First-principles data

HSE06 gives Ce6HoO12 (R-3) (remark: 4f levels left out) a calculated VBM–CBM gap of 0.18 eV.
evGW0 gives Hg2SnSiP4 (I-4) a calculated VBM–CBM gap of 1.21 eV.